Computed values

an O dangling bond (backed by three Hf) with added H near the interface of amorphous HfO2 on monolayer WS2 (1.5 Å into the a-HfO₂ from interface 2) was studied in r2SCAN+rVV10 (remark: one site in one model; this method missed its lab check), where its O-H bond length, charge state 0 equals 0.962 Å, its harmonic O-H stretching-mode wavenumber (q = 0) equals 3777 cm^-1, its anharmonic O-H stretch vibration wavenumber, q = 0 equals 3589 cm^-1, its harmonic O–deuterium stretch wavenumber, q = 0 equals 2750 cm^-1 and its anharmonic fundamental O–²H stretch wavenumber, charge state 0 equals 2649 cm^-1.